Simulation summary

r2SCAN-D4//ωB97X-D3(BJ) run on gas-phase dissociative ionization e⁻ + Sb(OMe)2 → Sb(OMe) + OCH3⁺ (rearranged) + 2 e⁻ (remark: not checked against measurements) finished: thermodynamic threshold energy at 0 K = 10.13 eV
scalar-relativistic PBE0 run on an isolated pair of neutral Na and Ru atoms, lowest electronic state found, head-on collision, by centre-of-mass energy (remark: not checked against measurements) finished: minimum approach distance at an energy of 1000 eV = 0.4925 Å, minimum approach distance at an energy of 3000 eV = 0.324 Å
binary-encounter-Bethe (BEB) theory on Hartree-Fock orbitals with an ωB97M-V threshold run on gaseous GeMe3(NHtBu), name: (tert-butylamino)trimethylgermane (remark: not checked against measurements) finished: total electron ionization (EI) cross-section maximum = 25.0 Å², electron energy at the ionization cross section maximum = 74 eV
r2SCAN on r2SCAN+rVV10 geometries run on adsorbate-free Mo(110), surface Mo atom (bonded to H and 10 Mo, and to C of the adsorbate; level with the adsorbate-free surface's top heavy atom) beside intact adsorbed C2H4, coverage = 0.89/nm2 (remark: at best metastable, as a reacted form is lower) finished: ground-state QTAIM charge of Mo = 0.13 e, Bader charge on Mo in the core-hole state, including the charge of the hole = -0.31 e
RPBE-D3//r2SCAN+rVV10 run on CoCp(CO)2 adsorbed on α-cristobalite SiO2(101) with 2.4 OSiMe3 and 2.4 OH per nm², molecular adsorbate, areal density 0.61 nm⁻² (remark: not checked against measurements; one of several forms of this termination) finished: electronic adsorption energy ΔE_ads, exothermic negative = -0.53 eV
r2SCAN-D4//PBE0-D3(BJ) run on gas-phase reaction ScCl3(SMe2) → ScCl3 + Me2S (remark: not checked against measurements) finished: bond dissociation enthalpy (BDE) at 298 K = 130.6 kJ mol⁻¹
optB88-vdW//rev-vdW-DF2 run on PF3 on Co/Si-terminated CoSi(100) in the presence of preadsorbed silicon (15.4 × 10¹⁴ atoms/cm²), 1.56 nm² surface supercell (remark: the same calculation in rev-vdW-DF2 missed its lab check on clean surfaces; the layer is metastable) finished: adsorbate binding energy (negative = attractive) = -0.35 eV
r2SCAN run on N on O's site in amorphous InGaZnO4, charge +1, as N bonded to an O, with O bonded to Ga at 1.85 Å, Zn at 2.26 Å, and N bonded to In at 2.16 Å, Zn at 2.20 Å, In at 2.27 Å (remark: a learned potential made the glass) finished: O–N bond distance = 1.501 Å, maximum harmonic wavenumber ν̃_max of the defect atoms, host held fixed = 804 1/cm, Bader charge q_Bader of that O = -0.89 e, Bader charge q_Bader of that N = -0.81 e
rev-vdW-DF2 run on CH3F on Al/Rh-terminated RhAl(110) (remark: this method missed its lab check) finished: adsorbate binding energy (negative = attractive) = -0.25 eV, E_form (ref. CH4(g), HF(g), H2(g)) = 0.86 eV
r2SCAN with spin–orbit coupling run on rhombohedral Ga3Au6Sr2 [R-3c], cell and coordinates from the r²SCAN meta-GGA finished: areal ballistic conductance for transport normal to the (0001) plane = 0.241 ×10¹⁵ S/m², areal ballistic conductance for transport normal to the (10-10) plane = 0.262 ×10¹⁵ S/m², areal ballistic conductance for transport normal to the (11-20) plane = 0.264 ×10¹⁵ S/m², areal ballistic conductance for transport normal to the (10-11) plane = 0.267 ×10¹⁵ S/m²
r2SCAN ΔSCF on HSE06 geometries run on amorphous InGaZnO4 capped with amorphous HfO2, Ga atom (bonded to 4 O at 1.79 to 1.88 Å; 1.1 Å into the amorphous InGaZnO4 from the interface) in a stack (remark: atoms' shifts narrowly missed their lab check; one small model of the interface) finished: EB − ⟨EB⟩ for Ga 2p (average taken inside the amorphous InGaZnO4) = -0.19 eV
r2SCAN+rVV10 run on gaseous tricarbonyl(1,3-cyclohexadiene)ruthenium (Ru(chd)(CO)3), O atom (bonded to C; one of 3 alike), free gas-phase molecule finished: internuclear distance of the oxygen-carbon bond = 1.15 Å